Simulation summary

an O vacancy near the interface of orthorhombic Hf0.5Zr0.5O2(100) on amorphous SiO2, 0.4 Å into the orthorhombic Hf0.5Zr0.5O2 from interface 2, at a site bonded to 1 Hf + 1 Zr; TASK (remark: one site in one model; a metastable level in HSE06; the same calculation in HSE06 missed its lab check); transition level above valence band of orthorhombic Hf0.5Zr0.5O2 (+2/+1) 4.17 eV; transition level above valence band of orthorhombic Hf0.5Zr0.5O2 (+1/0) 4.06 eV